- tetragonal Na₂Au (I4/mcm): DFT-r2SCAN lowest intraband plasma frequency over all polarization directions 4.36 eV, max. eigenvalue of the ω_p tensor 7.83 eV, root-mean-square Fermi speed ⟨v_F²⟩^(1/2) 10.47 10⁵ m/s, resistivity–mean free path product 16.2 10⁻¹⁶ Ω m², best-axis ρλ product 9.7 10⁻¹⁶ Ω m², ρλ along the worst axis 24.6 10⁻¹⁶ Ω m²
- hexagonal TlZrN₂ (P6₃/mmc): DFT-r2SCAN lowest intraband plasma frequency over all polarization directions 3.30 eV, max. eigenvalue of the ω_p tensor 4.99 eV, root-mean-square Fermi speed ⟨v_F²⟩^(1/2) 4.53 10⁵ m/s, resistivity–mean free path product 14.8 10⁻¹⁶ Ω m², best-axis ρλ product 10.2 10⁻¹⁶ Ω m², ρλ along the worst axis 19.2 10⁻¹⁶ Ω m²
- trigonal Ir₃Zn₂Ge (P3̄m1): DFT-r2SCAN lowest intraband plasma frequency over all polarization directions 5.01 eV, max. eigenvalue of the ω_p tensor 5.89 eV, root-mean-square Fermi speed ⟨v_F²⟩^(1/2) 9.45 10⁵ m/s, resistivity–mean free path product 15.4 10⁻¹⁶ Ω m², best-axis ρλ product 14.2 10⁻¹⁶ Ω m², ρλ along the worst axis 18.4 10⁻¹⁶ Ω m²
- trigonal CaY₂SbPo₂ (P3̄m1): r2SCAN+rVV10 lowest intraband plasma frequency over all polarization directions 1.56 eV, max. eigenvalue of the ω_p tensor 3.52 eV, root-mean-square Fermi speed ⟨v_F²⟩^(1/2) 6.36 10⁵ m/s, resistivity–mean free path product 35.0 10⁻¹⁶ Ω m², best-axis ρλ product 25.6 10⁻¹⁶ Ω m², ρλ along the worst axis 129.0 10⁻¹⁶ Ω m²
- orthorhombic La₄As₃Te (Cmmm): DFT-r2SCAN lowest intraband plasma frequency over all polarization directions 3.13 eV, max. eigenvalue of the ω_p tensor 3.33 eV, root-mean-square Fermi speed ⟨v_F²⟩^(1/2) 6.78 10⁵ m/s, resistivity–mean free path product 32.4 10⁻¹⁶ Ω m², best-axis ρλ product 30.8 10⁻¹⁶ Ω m², ρλ along the worst axis 34.5 10⁻¹⁶ Ω m²
- orthorhombic SrPr₄Pt₅ (Cmcm): DFT-r2SCAN lowest intraband plasma frequency over all polarization directions 1.85 eV, max. eigenvalue of the ω_p tensor 4.94 eV, root-mean-square Fermi speed ⟨v_F²⟩^(1/2) 5.13 10⁵ m/s, resistivity–mean free path product 17.0 10⁻¹⁶ Ω m², best-axis ρλ product 11.3 10⁻¹⁶ Ω m², ρλ along the worst axis 66.6 10⁻¹⁶ Ω m²
- tetragonal BaRhN (P4/mmm): PBE+D3 lowest intraband plasma frequency over all polarization directions 0.96 eV, max. eigenvalue of the ω_p tensor 8.52 eV, root-mean-square Fermi speed ⟨v_F²⟩^(1/2) 7.73 10⁵ m/s, resistivity–mean free path product 15.8 10⁻¹⁶ Ω m², best-axis ρλ product 5.5 10⁻¹⁶ Ω m², ρλ along the worst axis 262.2 10⁻¹⁶ Ω m²
- Ba2Cd2P (R-3m): DFT-r2SCAN lowest intraband plasma frequency over all polarization directions 1.30 eV, max. eigenvalue of the ω_p tensor 3.36 eV, root-mean-square Fermi speed ⟨v_F²⟩^(1/2) 4.52 10⁵ m/s, resistivity–mean free path product 31.7 10⁻¹⁶ Ω m², best-axis ρλ product 22.5 10⁻¹⁶ Ω m², ρλ along the worst axis 173.6 10⁻¹⁶ Ω m²
- La2Cu2I (P-6m2): r2SCAN+rVV10 lowest intraband plasma frequency over all polarization directions 0.83 eV, max. eigenvalue of the ω_p tensor 3.15 eV, root-mean-square Fermi speed ⟨v_F²⟩^(1/2) 3.40 10⁵ m/s, resistivity–mean free path product 25.4 10⁻¹⁶ Ω m², best-axis ρλ product 17.7 10⁻¹⁶ Ω m², ρλ along the worst axis 199.7 10⁻¹⁶ Ω m²
- orthorhombic RhTa₂Se₅ (Cmcm): DFT-PBE lowest intraband plasma frequency over all polarization directions 0.25 eV, max. eigenvalue of the ω_p tensor 1.68 eV, root-mean-square Fermi speed ⟨v_F²⟩^(1/2) 1.59 10⁵ m/s, resistivity–mean free path product 79.2 10⁻¹⁶ Ω m², best-axis ρλ product 32.6 10⁻¹⁶ Ω m², ρλ along the worst axis 910.9 10⁻¹⁶ Ω m²
- tetragonal Zr₄RhPd (I422): DFT-r2SCAN lowest intraband plasma frequency over all polarization directions 3.09 eV, max. eigenvalue of the ω_p tensor 3.25 eV, root-mean-square Fermi speed ⟨v_F²⟩^(1/2) 2.61 10⁵ m/s, resistivity–mean free path product 14.1 10⁻¹⁶ Ω m², best-axis ρλ product 14.0 10⁻¹⁶ Ω m², ρλ along the worst axis 14.3 10⁻¹⁶ Ω m²
- orthorhombic ThB₂C (Pmma): DFT-PBE lowest intraband plasma frequency over all polarization directions 3.31 eV, max. eigenvalue of the ω_p tensor 4.09 eV, root-mean-square Fermi speed ⟨v_F²⟩^(1/2) 5.44 10⁵ m/s, resistivity–mean free path product 21.7 10⁻¹⁶ Ω m², best-axis ρλ product 16.8 10⁻¹⁶ Ω m², ρλ along the worst axis 26.9 10⁻¹⁶ Ω m²
- AuGe2SbTe4 (Cmmm): r2SCAN+rVV10 lowest intraband plasma frequency over all polarization directions 3.71 eV, max. eigenvalue of the ω_p tensor 3.98 eV, root-mean-square Fermi speed ⟨v_F²⟩^(1/2) 7.80 10⁵ m/s, resistivity–mean free path product 28.9 10⁻¹⁶ Ω m², best-axis ρλ product 26.6 10⁻¹⁶ Ω m², ρλ along the worst axis 32.8 10⁻¹⁶ Ω m²
- orthorhombic IrBe₃ (Immm): DFT-r2SCAN lowest intraband plasma frequency over all polarization directions 3.59 eV, max. eigenvalue of the ω_p tensor 7.47 eV, root-mean-square Fermi speed ⟨v_F²⟩^(1/2) 9.82 10⁵ m/s, resistivity–mean free path product 17.6 10⁻¹⁶ Ω m², best-axis ρλ product 9.4 10⁻¹⁶ Ω m², ρλ along the worst axis 34.1 10⁻¹⁶ Ω m²
- tetragonal YNi₂Si₂ (I4/mmm): DFT-r2SCAN lowest intraband plasma frequency over all polarization directions 4.62 eV, max. eigenvalue of the ω_p tensor 5.86 eV, root-mean-square Fermi speed ⟨v_F²⟩^(1/2) 4.88 10⁵ m/s, resistivity–mean free path product 10.4 10⁻¹⁶ Ω m², best-axis ρλ product 8.5 10⁻¹⁶ Ω m², ρλ along the worst axis 11.7 10⁻¹⁶ Ω m²
- Ru2VGa (Cmcm): DFT-PBE lowest intraband plasma frequency over all polarization directions 1.33 eV, max. eigenvalue of the ω_p tensor 1.83 eV, root-mean-square Fermi speed ⟨v_F²⟩^(1/2) 2.10 10⁵ m/s, resistivity–mean free path product 44.6 10⁻¹⁶ Ω m², best-axis ρλ product 33.7 10⁻¹⁶ Ω m², ρλ along the worst axis 60.8 10⁻¹⁶ Ω m²
- hexagonal Ca₄Ga₃Si₅ (P6̄m2): DFT-r2SCAN lowest intraband plasma frequency over all polarization directions 3.15 eV, max. eigenvalue of the ω_p tensor 4.15 eV, root-mean-square Fermi speed ⟨v_F²⟩^(1/2) 6.11 10⁵ m/s, resistivity–mean free path product 21.9 10⁻¹⁶ Ω m², best-axis ρλ product 19.3 10⁻¹⁶ Ω m², ρλ along the worst axis 30.1 10⁻¹⁶ Ω m²
- tetragonal LiRhSn₄ (I4/mcm): DFT-r2SCAN lowest intraband plasma frequency over all polarization directions 2.26 eV, max. eigenvalue of the ω_p tensor 4.55 eV, root-mean-square Fermi speed ⟨v_F²⟩^(1/2) 6.44 10⁵ m/s, resistivity–mean free path product 33.9 10⁻¹⁶ Ω m², best-axis ρλ product 19.1 10⁻¹⁶ Ω m², ρλ along the worst axis 55.4 10⁻¹⁶ Ω m²
- triclinic Ta₃Ru₄Rh₂B₆ (P1): DFT-r2SCAN lowest intraband plasma frequency over all polarization directions 1.22 eV, max. eigenvalue of the ω_p tensor 1.73 eV, resistivity–mean free path product 30.6 10⁻¹⁶ Ω m², best-axis ρλ product 23.7 10⁻¹⁶ Ω m², ρλ along the worst axis 43.4 10⁻¹⁶ Ω m², root-mean-square Fermi speed ⟨v_F²⟩^(1/2) 1.30 10⁵ m/s
- rhombohedral RbHfSe₂ (R3̄m): r2SCAN+rVV10 lowest intraband plasma frequency over all polarization directions 1.18 eV, max. eigenvalue of the ω_p tensor 4.48 eV, root-mean-square Fermi speed ⟨v_F²⟩^(1/2) 5.91 10⁵ m/s, resistivity–mean free path product 21.7 10⁻¹⁶ Ω m², best-axis ρλ product 15.0 10⁻¹⁶ Ω m², ρλ along the worst axis 195.1 10⁻¹⁶ Ω m²
- Ca3Rh2Ge3 (Cmcm): DFT-PBEsol lowest intraband plasma frequency over all polarization directions 1.90 eV, max. eigenvalue of the ω_p tensor 3.90 eV, root-mean-square Fermi speed ⟨v_F²⟩^(1/2) 3.55 10⁵ m/s, resistivity–mean free path product 24.3 10⁻¹⁶ Ω m², best-axis ρλ product 12.1 10⁻¹⁶ Ω m², ρλ along the worst axis 50.8 10⁻¹⁶ Ω m²
- orthorhombic SrCu (Cmcm): DFT-r2SCAN lowest intraband plasma frequency over all polarization directions 3.47 eV, max. eigenvalue of the ω_p tensor 5.16 eV, root-mean-square Fermi speed ⟨v_F²⟩^(1/2) 5.97 10⁵ m/s, resistivity–mean free path product 16.8 10⁻¹⁶ Ω m², best-axis ρλ product 12.6 10⁻¹⁶ Ω m², ρλ along the worst axis 24.7 10⁻¹⁶ Ω m²
- CaZnSi (P63/mmc): DFT-r2SCAN lowest intraband plasma frequency over all polarization directions 1.22 eV, max. eigenvalue of the ω_p tensor 1.67 eV, root-mean-square Fermi speed ⟨v_F²⟩^(1/2) 3.61 10⁵ m/s, resistivity–mean free path product 92.3 10⁻¹⁶ Ω m², best-axis ρλ product 91.5 10⁻¹⁶ Ω m², ρλ along the worst axis 94.0 10⁻¹⁶ Ω m²
- Zr5MoSb2 (I4/mcm): DFT-PBEsol lowest intraband plasma frequency over all polarization directions 2.14 eV, max. eigenvalue of the ω_p tensor 3.42 eV, root-mean-square Fermi speed ⟨v_F²⟩^(1/2) 2.44 10⁵ m/s, resistivity–mean free path product 19.6 10⁻¹⁶ Ω m², best-axis ρλ product 12.3 10⁻¹⁶ Ω m², ρλ along the worst axis 27.8 10⁻¹⁶ Ω m²